Tl2CeP2S7 (001) surface in P2_1/c, outermost layer S, subsurface S and Tl, from the bulk band edges
functional: r2SCAN+rVV10
ionisation energy: 5.12 eV

AgAlSiSe4 in I-4, Se on Al's site
functional: r2SCAN+rVV10 with HSE06 band edges
remark: further charges may be stable
unpaired electron number in the q = +1 state: 0.00
unpaired electron number in the q = 0 state: 1
unpaired electron number in the q = -1 state: 0.00
unpaired electron number in the q = -3 state: 0.00